DFT results

| Compound | Symmetry | Method | Result | observed |
|---|---|---|---|---|
| W7Mo4Tc2Pb | Cmcm | r²SCAN+rVV10 | density 15.00 g/cc; signed distance to the hull of all other phases (positive above) 46 meV atom⁻¹; atomization energy per atom 7.04 eV/atom; DOS at the Fermi level 0.50 per eV per atom | - |
| Cd6GeTe8 | F-43m | r²SCAN+rVV10 | density 5.79 g/cc; signed distance to the hull of all other phases (positive above) 64 meV atom⁻¹; atomization energy per atom 2.50 eV/atom | - |
| Co6Ga2N | I4/mmm | r2SCAN | density 8.82 g/cc; signed distance to the hull of all other phases (positive above) 137 meV atom⁻¹; atomization energy per atom 4.36 eV/atom; DOS at the Fermi level 0.57 per eV per atom | - |
| UMg15Hf15VB64 | P6/mmm | PBEsol | density 7.15 g/cc; signed distance to the hull of all other phases (positive above) 58 meV atom⁻¹; DOS at the Fermi level 0.22 per eV per atom | - |
| Pd5ZnAl5 | P3m1 | r2SCAN | density 7.39 g/cc; signed distance to the hull of all other phases (positive above) 62 meV atom⁻¹; atomization energy per atom 4.41 eV/atom; DOS at the Fermi level 0.37 per eV per atom | - |
| SrLaAlSiO6 | F-43m | r2SCAN | density 6.05 g/cc; signed distance to the hull of all other phases (positive above) 108 meV atom⁻¹; atomization energy per atom 6.44 eV/atom | - |
| ordered SrPbTe0.5Se1.5 | I4/mmm | r²SCAN+rVV10 | density 6.35 g/cc; signed distance to the hull of all other phases (positive above) 34 meV atom⁻¹; atomization energy per atom 4.04 eV/atom | - |
| LiGaNb2O4 | P63/mmc | HSE06 | density 6.32 g/cc; signed distance to the hull of all other phases (positive above) 54 meV atom⁻¹ | - |
| Mg4In2N | I4_1/amd | r2SCAN | density 4.45 g/cc; signed distance to the hull of all other phases (positive above) 14 meV atom⁻¹; atomization energy per atom 2.75 eV/atom; DOS at the Fermi level 0.13 per eV per atom | - |
| BaAl2Te4 | P4/nbm | r²SCAN+rVV10 | density 4.75 g/cc; signed distance to the hull of all other phases (positive above) -70 meV atom⁻¹; atomization energy per atom 3.88 eV/atom | - |
| RuIrSiP | Pmn21 | r2SCAN | density 10.63 g/cc; atomization energy per atom 6.00 eV/atom; DOS at the Fermi level 0.214 per eV per atom | - |
| Ag2HgGeSe2S2 | C2 | r²SCAN+rVV10 | density 6.15 g/cc; signed distance to the hull of all other phases (positive above) 21 meV atom⁻¹; atomization energy per atom 3.09 eV/atom | - |
| ι-Ce7O12 | - | r2SCAN | density 6.57 g/cc; signed distance to the hull of all other phases (positive above) -22 meV atom⁻¹; atomization energy per atom 7.01 eV/atom; DOS at the Fermi level 1.57 per eV per atom | - |
| GaAl6Sb7 | I-4m2 | r²SCAN+rVV10 | density 4.42 g/cc; signed distance to the hull of all other phases (positive above) 1 meV atom⁻¹; atomization energy per atom 3.45 eV/atom | - |
| AgNbO3 | R-3 | r2SCAN | density 6.12 g/cc; signed distance to the hull of all other phases (positive above) 11 meV atom⁻¹; atomization energy per atom 5.65 eV/atom | AgNbO3 (perovskite type): density = 6.782 g/cm³ (X-ray cell volume) |
| ErRh3Be2 | Imma | PBEsol | density 10.00 g/cc; DOS at the Fermi level 0.55 per eV per atom | - |
| CsAgHfSe2S | P2_1/m | r²SCAN+rVV10 | density 6.15 g/cc; signed distance to the hull of all other phases (positive above) 35 meV atom⁻¹; atomization energy per atom 4.49 eV/atom | - |
| Y4SiTe3 | Cmmm | r2SCAN | density 5.58 g/cc; signed distance to the hull of all other phases (positive above) 9 meV atom⁻¹; atomization energy per atom 4.97 eV/atom; DOS at the Fermi level 0.40 per eV per atom | - |
| Mg3SiPo | R-3m | r²SCAN+rVV10 | density 3.89 g/cc; signed distance to the hull of all other phases (positive above) 21 meV atom⁻¹; atomization energy per atom 2.93 eV/atom | - |
| La2CuGaO6 | R-3 | r2SCAN | density 7.18 g/cc; signed distance to the hull of all other phases (positive above) 37 meV atom⁻¹; atomization energy per atom 5.74 eV/atom | - |
| YAcSe3 | Cmcm | r²SCAN+rVV10 | density 6.41 g/cc; signed distance to the hull of all other phases (positive above) -7 meV atom⁻¹; atomization energy per atom 5.57 eV/atom | - |
| Ta3S2 | Aem2 | r2SCAN | density 11.00 g/cc; signed distance to the hull of all other phases (positive above) -46 meV atom⁻¹; atomization energy per atom 6.84 eV/atom; DOS at the Fermi level 0.07 per eV per atom | - |
| LaRh6GeAs3 | P-6m2 | r2SCAN | density 10.03 g/cc; signed distance to the hull of all other phases (positive above) -6 meV atom⁻¹; atomization energy per atom 5.25 eV/atom; DOS at the Fermi level 0.50 per eV per atom | - |
| MnSi2(P2O7)3 | P2_1/c | r²SCAN+U | density 3.21 g/cc; signed distance to the hull of all other phases (positive above) 6 meV atom⁻¹ | - |